formula  case  theory  remark  log10 of the rate constant of crossing the barrier in s⁻¹ (from the adsorbed state, 300 °C)  log10 of the rate constant of crossing the barrier in s⁻¹ (from the adsorbed state, 400 °C)
α-cristobalite SiO2(101) at a hydroxyl coverage of 4.9 nm⁻² (one OH per silanol Si)  reaction O-InMe2* + H2Se → O-InMe(SeH)* + CH4 (co-reactant's ligand exchange; following O-H* + InMe3 → O-InMe2* + CH4; the grafted In is bonded to one O and one OH of the surface), 1.63 nm² cell  transition-state theory on HSE06-D3(BJ)//r²SCAN+rVV10 with a CCSD(T) cluster correction  r2SCAN+rVV10 missed its lab check on barriers  3.3  4.5